Q: What does DFT-HSE06 give for Ca₄GeSiO₈ in No. 216?
A: The volume is 12.5 Å^3/atom.